Calculated properties

According to r2SCAN, TaW2Mo (Pmmm) has an ε2^inter(0.5 eV) of 36, an ε2^inter(0.75 eV) of 30, an ε2^inter(1 eV) of 31, an ε2^inter(1.25 eV) of 33, an ε2^inter(1.5 eV) of 32 and an ε2^inter(2 eV) of 22.
At the r²SCAN+rVV10 level, Sr2AuP2 (C2/m) shows an ε2^inter(0.5 eV) of 1.5, an ε2^inter(0.75 eV) of 3.1, an ε2^inter(1 eV) of 3.8, an ε2^inter(1.25 eV) of 4.8, an ε2^inter(1.5 eV) of 8.2 and an ε2^inter(2 eV) of 9.3.